DFT results

At the r²SCAN level, interstitial gallium next to magnesium substituting for gallium ($\mathrm{Ga_{i}}$–$\mathrm{Mg_{Ga}}$) in wurtzite gallium(III) nitride in P6$_3$mc (remark: Mg_Ga–Ga_i(+2) has rearranged away from the named sites) shows an E$_b$ ($\mathrm{Mg_{Ga}}^{-1}$ + $\mathrm{Ga_{i}}^{+3}$ → ($\mathrm{Mg_{Ga}}$-$\mathrm{Ga_{i}}$)$^{+2}$, energy released on pairing) of 3.90 eV.